orthorhombic Sn$_8$AgNi (C222) by MACE-MPA-0 (machine-learned potential) -> G$_{Hill}$ 11.22 GPa, Young's modulus E in the Hill approximation 31.29 GPa, Hill-averaged Poisson ratio 0.395, longitudinal acoustic velocity (polycrystalline average) 2.938 km/s, transverse elastic wave velocity in the polycrystal 1.226 km/s, elastic Debye temperature θ$_D$ 141.5 K
Mg4Zn3In (P4/mmm) by DFT-PBEsol -> formation energy per atom -0.06 eV/atom
tetragonal MgK$_2$SiS$_4$ (I$\bar{4}$2m) by DFT-PBEsol -> ε$_∞$ (isotropic average) 4.253, polarization-averaged long-wavelength refractive index 2.062, optical birefringence (extraordinary minus ordinary) 0.108
rhombohedral ZnCuSr$_2$ (R3m), under uniaxial strain of +3.6% in the [11$\bar{2}$0] direction by DFT (r2SCAN) (remark: without LO-TO splitting) -> ω$_{max}$(Γ) 168 1/cm
triclinic ordered RuOI$_{0.5}$Br$_{1.5}$ (P1) by hybrid DFT (HSE06) -> density of states within about 0.2 eV of the Fermi energy 0.251 states/eV per atom
monoclinic MoTa$_3$As$_4$ (C2) by r²SCAN+SOC -> formation energy per atom -0.52 eV/atom
pyrophanite (MnTiO$_3$) (R$\bar{3}$) by DFT (r2SCAN) (remark: not the ground state) -> density ρ 4.651 g cm⁻³, avg. NN distance r$_{NN}$ 1.923 Å, a-axis length 5.132 Å, c lattice constant 14.16 Å, mean Mn-site bond distance (CN = 6) 2.172 Å [observed: density = 4.54 g/cm³ (298 K), a = 5.137 Å (ilmenite, 298 K)]
orthorhombic Au$_3$PSe$_4$ (Pmn2$_1$) by DFT-PBEsol (remark: without LO-TO splitting) -> ω$_{max}$(Γ) 353 1/cm
orthorhombic Al$_3$Cu$_5$ (Cmmm) by DFT-PBEsol -> incompressibility 141 GPa
rhombohedral ordered In$_{0.5}$Ga$_{0.5}$N (R3m) by DFT (r2SCAN) (remark: without LO-TO splitting) -> ω$_{max}$(Γ) 701 1/cm
orthorhombic Ga$_3$PAsN (Imm2) by DFT-PBEsol -> lowest optical-branch frequency at the BZ center (negative for an imaginary mode) 72.93 1/cm
orthorhombic Ag$_2$Ca (Imma) by optB86b-vdW -> density of states within about 0.2 eV of the Fermi energy 0.369 states/eV per atom